Q: What does GW (G0W0@PBEsol) give for ordered In0.25Ga0.25Al0.5N (P-42m) (under 2.5 GPa)?
A: The calculated Eg is 2.80 eV.